SrGa2B2O7 (space group Cmcm), neutral O vacancy (site 1 of 4), 48-atom cell; PBEsol; theoretical widest gap near the Fermi level 3.463 eV; theoretical gap between filled and empty levels 3.463 eV
Rb3OI (space group Pm-3m), Br substituting for I, 1 in 7; r²SCAN+D4; substitution energy -0.27 eV
hexagonal Hf2As (space group P-62m, #189), (10-10)-oriented surface, 12.5 Å film; PBEsol; work function 3.99 eV
rhombohedral TiNbMo4Ru2 (space group R-3m, #166), (11-20)-oriented surface, 11.0 Å film; PBEsol; theoretical band gap 0.00 eV
Ca2Pt2GaSn3 (space group Cm), (010) surface, 4.4 Å film; HSE06 (remark: doubtful: it includes the strain energy of another functional's geometry); surface energy 0.91 J/m²
monoclinic Ir2Sn3 (space group C2/c, #15), (100)-oriented surface, 9.9 Å film; BLYP; work function 3.77 eV
monoclinic HgIn2Se2Te2 (space group C2, #5); MS1; theoretical widest gap near the Fermi level 0.697 eV; theoretical gap between filled and empty levels 0.697 eV
CaZrO3, (010)-oriented film, about 10 Å thick (on the ordered crystal's own axes), with Sr for the outermost Ca; LDA; ionization energy 2.87 eV
monoclinic Fe8Ir (space group C2/m, #12); HSE06; density of states within about 0.4 eV of the Fermi level 0.408 states/eV per atom; spin polarisation near the Fermi level -53.31 %; largest spin moment on one atom 3.051 μB
triclinic Ga3Al3PAs5 (space group P1, #1), Al_{i}⁰ defect, 24-atom cell; LDA; theoretical widest gap near the Fermi level 0.423 eV; theoretical gap between filled and empty levels 0.000 eV
orthorhombic Ir5Al6 (space group Immm, #71), (001)-oriented surface, 6.3 Å film; r2SCAN; surface energy 1.91 J/m²
tetragonal KAgSe (space group P4/nmm, #129), (100)-oriented surface, 17.8 Å film; HSEsol; ionization energy 4.15 eV